When LaLuPt2 (space group Amm2, no. 38) is calculated with HSE06, the cell volume per atom is 23.2 Å³ per atom.

When L12 titanium trialuminide (+4.5% shear strain between [110] and [001]) is calculated with PBEsol (remark: without LO-TO splitting), the maximum zone-center phonon frequency (no LO-TO splitting) is 368 cm-1.

When GeIrRuSi (space group Cmmm, no. 65) is calculated with r2SCAN, the cell volume per atom is 13.5 Å³ per atom.

We ran r2SCAN on kesterite CZGeS and found that its cell volume per atom is 18.5 Å³ per atom.

When AuKSe2 (space group P4/mbm, no. 127) (-2% biaxial strain in the (100) plane) is calculated with r2SCAN, the total (electronic + ionic) dielectric constant is 9.6.

We ran r2SCAN on ordered Ta0.5Nb0.5Ru2Ni (space group I4/mmm, no. 139) (remark: without LO-TO splitting) and found that its maximum zone-center phonon frequency (no LO-TO splitting) is 253 cm-1.

When MoRu7 (space group Cmm2) is calculated with r2SCAN, the lattice parameter along the a axis is 5.440 Å, the lattice parameter b is 8.576 Å, the cell parameter along the c axis is 4.711 Å, the density ρ is 12.14 g/cm³ and the mean nearest-neighbor separation is 2.647 Å.

We ran r²SCAN+D3(BJ)+SOC on ZnYSn2 (space group I4/mmm) and found that its cell volume per atom is 22.7 Å³ per atom.

We ran BLYP on AsKNaRb (space group P63mc, no. 186) and found that its bulk elastic modulus is 10 GPa.

We ran r2SCAN on CaInVF6 (space group P312) (-0.75% uniaxial strain along [0001]) and found that its cell volume per atom is 17.6 Å³ per atom.

We ran PBEsol on Ba4Sr2Se3Te3 (space group P-1) and found that its bulk elastic modulus is 37 GPa.

When Fe2MnNZn (space group P4/mmm, no. 123) is calculated with LDA, the net spin moment is 0.84 Bohr magnetons per atom.

When W3SnSe4Te4 (space group Pmm2) is calculated with HSE06 (remark: doubtful: it includes the strain energy of another functional's geometry), the formation enthalpy is -0.13 eV/atom.

When PtTi2 (space group C2/m, no. 12) is calculated with vdW-DF-cx, the mean density of states in a window of roughly ±0.4 eV centred on EF is 0.742 states/eV per atom.

We ran HSE06 on AlC2Nb2 (space group Immm, no. 71) (on the lattice of ZrNb2C2) (remark: without LO-TO splitting) and found that its maximum zone-center phonon frequency (no LO-TO splitting) is 573 cm-1.

We ran HLE17 on BiBr6MgRb (space group P312, no. 149) (on the lattice of CsMgBiBr6) and found that its calculated E_gap is 3.97 eV.

We ran r2SCAN on BRu2 (space group Pnnm, no. 58) and found that its calculated E_gap is 0.00 eV.

We ran r²SCAN+D3(BJ) on BrCa4ClH6 (space group C2/m, no. 12) (+0.75% biaxial strain in the (010) plane) (remark: without LO-TO splitting) and found that its maximum zone-center phonon frequency (no LO-TO splitting) is 1171 cm-1.

We ran r²SCAN+D3(BJ)-ATM on AlGaY (space group P-6m2, no. 187) (on the lattice of YAlSi) and found that its mean density of states in a window of roughly ±0.2 eV centred on EF is 0.437 states/eV per atom, its Fermi velocity averaged over the Fermi surface is 5.898 10⁵ m/s, its ħω_p (directional average) is 4.696 eV, its free-carrier plasma energy in the ab plane is 5.019 eV, its intraband plasma frequency ωp (E ∥ c) is 3.972 eV and its direction-averaged ρλ is 15.38 10⁻¹⁶ Ω m².

When iron metagermanate (space group Pmma, no. 51) is calculated with HSE06, the max. atomic spin moment ms is 3.556 μ_B.

We ran HSE06 on CaZrN2 (space group R-3m) and found that its calculated E_gap is 1.42 eV.

When Li3TaSe4 (space group P-43m) is calculated with PBEsol (remark: without LO-TO splitting), the maximum zone-center phonon frequency (no LO-TO splitting) is 400 cm-1.

We ran BEEF-vdW on Ta5Pt (space group Cmmm) and found that its mean density of states in a window of roughly ±0.2 eV centred on EF is 0.822 states/eV per atom.

When monoclinic C5V6 (space group C2/m, no. 12) is calculated with r2SCAN (remark: without LO-TO splitting), the maximum zone-center phonon frequency (no LO-TO splitting) is 814 cm-1.